Crystal, Space group, Case, Theory, Remark, Result
Ir3Si2, No. 164, -, PBEsol, -, ΔH_f -0.65 eV/atom
V4NiGa, Cmmm, "(100) surface, 3.9 Å film", PBEsol, -, work function φ 4.47 eV
Ag5ZnP, No. 123, -, HSE06, -, D(E) averaged from about 0.4 eV below to about 0.4 eV above E_F 0.235 states/eV per atom
KHoS2, No. 166, "(11-20) face, 4.0 Å film", r2SCAN, not the ground state, specific surface energy 0.60 J/m^2